According to r²SCAN, V₂Ni₃Si in P6₃/mmc has a max. atomic moment of 1.28 μB, a volume magnetization μ0M of 0.64 T, an abs((N_↑ − N_↓)/(N_↑ + N_↓)) at EF of 2 % and an energy by which FM order is favored over the best competing order of 9.9 meV per magnetic atom. At the G0W0 from r2SCAN level, Li4Be3O5 in Imm2 shows a computed smallest vertical QP gap minus fundamental QP gap (G₀W₀ without e–h interaction) of 0.02 eV. At the r²SCAN level, MgCN₂ (magnesium cyanamide) in I-42d shows a cell volume per atom of 7.6 Å³/atom. According to r²SCAN, LaAu2InO4 in P-1 has a ΔEf of -1.73 eV per atom. According to GGA-PBEsol, InVO4 in I41/a has an incompressibility of 159 GPa. Experiment gives InVO4 (CrVO4-type, Cmcm) a bulk modulus of 69 GPa. At the r2SCAN+rVV10 level, LiAuSe2 in C2/m shows an elastic shear modulus of 15 GPa and a Young's modulus of 41 GPa. According to r²SCAN, Ba3ScInN4 in P4/nmm has a cell volume per atom of 21.1 Å³/atom. According to a test of r2SCAN+U's magnetic order (no splitting calculated), LiMnF₄ in P2₁/c has an average altermagnetic splitting ⟨ΔE⟩ from HSE06 of 0.000 eV. At the r²SCAN level, BaGe₂NbN₅ in R3m shows a ΔEf of -0.57 eV per atom. According to r²SCAN, VCoP in Pnma has a max. atomic moment of 1.23 μB, a volume magnetization μ0M of 0.00 T, an abs((N_↑ − N_↓)/(N_↑ + N_↓)) at EF of 0.00 % and an energy by which FM order is favored over the best competing order of -33 meV per magnetic atom. According to HSE06+D3, ZnTe (zinc telluride) in P6₄22 has a computed smallest direct band-gap energy Eg,dir of 1.60 eV, a ρ_calc of 6.48 g/cm3 and an E_hull (compound itself excluded from the hull) of 115 meV/atom. When ZnTe (cubic, F-43m) is measured, the band gap is 2.25 eV (300 K). When ZnTe (zincblende, F-43m) is measured, the density is 5.636 g/cm³. At the r²SCAN level, BaTiO in P4/nmm shows a ΔEf of -1.81 eV per atom. According to r²SCAN, ZrReB₃ in Cmcm has a ΔEf of -0.67 eV per atom. At the r2SCAN+rVV10 level, CsRbPa₂Te₆ in Fm-3m shows a magnetic moment per atom of 0.00 μB/atom. According to r²SCAN, Ag₂AlSn₃Ge₃ in P6₃/mmc has a ρ_calc of 6.63 g/cm3, an E_hull (compound itself excluded from the hull) of 284 meV/atom, a cohesive energy of the solid of 3.15 eV per atom and a total density of states (TDOS) at EF of 0.33 per eV per atom. At the r²SCAN level, Cu2NiAlSe4 in I-4 shows a magnetic moment per atom of 0.00 μB/atom. According to r2SCAN+rVV10, Fe2ScSbS5 in P21/c has a ΔEf of -0.86 eV per atom. At the r2SCAN+rVV10 level, Cu₂AsF in P2₁ shows a ρ_calc of 5.63 g/cm3, an E_hull (compound itself excluded from the hull) of 135 meV/atom, a cohesive energy of the solid of 3.68 eV per atom and a total density of states (TDOS) at EF of 0.26 per eV per atom. According to r2SCAN+rVV10, Ti2O3(SO4) in Ibam has a magnetic moment per atom of 0.00 μB/atom. According to r²SCAN, RhAl2Si in Pnma (no spin) has a ΔEf of -0.55 eV per atom. According to PBEsol+DMFT at 600 K with a fixed double counting, Mn₃C (trimanganese carbide) in Pnma has a magnetic-ion PDOS normalized to the total DOS at the poorer DMFT gap edge (0 when the gap is absent or determined by a wide band) of 0.00 %. At the r²SCAN level, FrDy₂AlO₅ in Pnma shows a cell volume per atom of 16.1 Å³/atom. According to r2SCAN+rVV10, Ba₂Sr₂BiSbTe in I2₁2₁2₁ has an elastic shear modulus of 20 GPa and a Young's modulus of 50 GPa. According to r²SCAN, the (100) surface of B₂AsP in I-42d has a VBM depth below vacuum of 5.26 eV. At the r2SCAN+U level, LaNi₂NO₅ in C2/m shows a ρ_calc of 5.21 g/cm3, an E_hull (compound itself excluded from the hull) of 81 meV/atom and a total density of states (TDOS) at EF of 0.34 per eV per atom. According to r²SCAN, the (11-2) surface of MgCrS2 in C2/c has a γ_surf of 0.59 J/m^2. At the r2SCAN, quasi-harmonic to first order level, Be₂Al₆O₁₁ in P-1 shows a r²SCAN orientation-averaged coefficient of linear thermal expansion at room temperature of 6.3 ×10⁻⁶ K⁻¹, an average linear thermal expansion coefficient from 300 to 1000 K calculated with r2SCAN of 8.5 ×10⁻⁶ K⁻¹, a r2SCAN-calculated mean Grüneisen constant at room temperature of 1.34 and a thermal pressure coefficient αK_T at room temperature calculated with r²SCAN of 4.10 MPa/K. According to r2SCAN+rVV10, SnIr₂O₆ in C2/m (spin-unpolarized) has a ΔEf of -1.15 eV per atom. At the r²SCAN level, SrY₂ZnO₅ in P2₁/m shows a cell volume per atom of 14.8 Å³/atom. According to r²SCAN, Na₃RuO₄ in P2/c has a max. atomic moment of 1.45 μB, a volume magnetization μ0M of 0.00 T and an energy by which FM order is favored over the best competing order of -64 meV per magnetic atom. According to r2SCAN with spin-orbit coupling, self-consistent, Fe₄CoSiB₂ in I4/mcm has a magnetic anisotropy energy density K calculated self-consistently with r²SCAN of 0.28 MJ/m³ and an E_MCA per magnetic atom (self-consistent r2SCAN+SOC) of 0.027 meV. According to r²SCAN, Cu₂ZrO₄ in Imma has a ΔEf of -1.82 eV per atom.